Within HSE06 hybrid DFT, monoclinic Ir3PtPd3Al (#15) is found to have a computed band gap of 0.00 eV.
Within rev-vdW-DF2, monoclinic PbSbF5 (#9) is found to have a computed band gap of 4.29 eV.
C4Cl3CoO4Pb (R3) was studied in HSE06+D3, where its computed band gap equals 3.50 eV.
rhombohedral Ca3SO6 (#148) was studied in r2SCAN meta-GGA, where its computed band gap equals 4.64 eV.
orthorhombic TiWMoCo (#44) (+1% strain along [010], no Poisson relaxation) was studied in HSE06 hybrid DFT, where its computed band gap equals 0.00 eV.
Within GGA-PBEsol, cubic W3Ni (#223) is found to have a computed band gap of 0.00 eV.
Within optPBE-vdW, CaMg2AgSi (I4mm) is found to have a computed band gap of 0.00 eV.
trigonal CoAg2CuSn4 (#156) was studied in HISS, where its computed band gap equals 0.00 eV.